First-principles data

| compound | case | functional | remark | log10 of the rate constant from the adsorbed state in s⁻¹ at 250 °C |
|---|---|---|---|---|
| amorphous TiO₂ surface with an OH density of 4.1 nm⁻² | reaction [C2H3O2]* + TiCl4 → Cl* + [C2H3O2]TiCl3* at a full inhibitor layer of acetic acid (bound by AcOH + OH* → C2H3O2* + H2O; 4.1 per nm²), less one molecule per cell,, 1.46 nm² cell, gas at 10 Pa | transition-state theory on optB88-vdW//r2SCAN+rVV10 | not checked against measurements; one patch of a glass that a learned potential made; with estimated vibrations | 2.5 |